Simulation summary

| Compound | Functional | Result |
|---|---|---|
| a (10-11) grain boundary in Ru with S for its roomy atom and S for its tight atom, in a 2-fold cell | r²SCAN (our DFT code, relaxing) | segregation energy per point defect -1.05 eV; γ_GB -0.695 J m⁻²; excess free volume 1.24 Å; resistance-area product 1.029 fΩ m² |
| Ir Σ11(113) with B_Ir at the tight GB site | PET-MAD (a learned potential) | segregation energy per point defect -0.866 eV; excess free volume 0.648 Å |
| a Σ5(310) grain boundary in Cu with S in hole 1, in a 2-fold cell | PET-MAD (a learned potential) | segregation energy per point defect -0.516 eV; excess free volume 0.566 Å |
| (101̄3) GB in Ru with C inserted in interstice 1 | LDA (Quantum ESPRESSO, on a learned potential's structure) | segregation energy per point defect -1.19 eV; γ_GB 0.0105 J m⁻² |
| a Σ3(112) grain boundary in Mo with S for its roomy atom and S for its tight atom, in a 2-fold cell | PET-MAD (a learned potential) | segregation energy per point defect -1.22 eV; γ_GB -1.01 J m⁻²; excess free volume 1.12 Å |
| Mo Σ5(310) GB with interstitial C (site 1), interstitial O (site 2) and substitutional O (compressed site) | PET-MAD (a learned potential) | segregation energy per point defect -2.29 eV; excess free volume 1.81 Å |
| Σ7(123) grain boundary in W with O in hole 1 and Si for its tight atom | PET-MAD (a learned potential) | segregation energy per point defect -1.74 eV; excess free volume 1.14 Å |
| a Σ13(510) grain boundary in Mo with its tight atom taken out | PET-MAD (a learned potential, grain ang: 20, relaxed ang: 14) | segregation energy per point defect -2.65 eV; γ_GB 1.67 J m⁻²; excess free volume 0.153 Å |
| a (10-12) grain boundary in Ru with O in hole 1, in a 2-fold cell | PET-MAD (a learned potential) | segregation energy per point defect -0.543 eV; excess free volume 0.260 Å |
| Mo Σ9(114) GB with O substituted at the compressed site | r2SCAN meta-GGA | segregation energy per point defect -2.06 eV; γ_GB 0.546 J m⁻²; excess free volume 0.610 Å; resistance-area product 1.054 fΩ m² |
| Σ5(210) grain boundary in Cu, second form, with its roomy atom taken out | PET-MAD (a learned potential) | segregation energy per point defect -1.33 eV; γ_GB 0.978 J m⁻²; excess free volume 0.338 Å |
| (101̄3) GB in Ru with interstitial C at site 1 and O substituting for Ru at the compressed site | PET-MAD (a learned potential) | segregation energy per point defect -0.726 eV; excess free volume 0.903 Å |
| Mo Σ5(310) GB + C_i (site 1, ×2 cell) | r2SCAN meta-GGA | segregation energy per point defect -2.54 eV; γ_GB 0.543 J m⁻²; excess free volume 0.351 Å; resistance-area product 1.007 fΩ m² |
| (112̄3) GB in Ru with F inserted in interstice 1 | r2SCAN meta-GGA | segregation energy per point defect -2.29 eV; γ_GB 0.541 J m⁻²; excess free volume 0.526 Å; resistance-area product 0.7327 fΩ m² |
| a Σ9(221) grain boundary in Cu with C in hole 2 and C in hole 3 and C for its roomy atom | PET-MAD (a learned potential) | segregation energy per point defect -0.822 eV; γ_GB -1.19 J m⁻²; excess free volume 1.17 Å |
| C-doped Rh Σ5(210) GB (interstitial site 1) | r2SCAN meta-GGA | segregation energy per point defect -0.327 eV; γ_GB 1.15 J m⁻²; excess free volume 0.545 Å |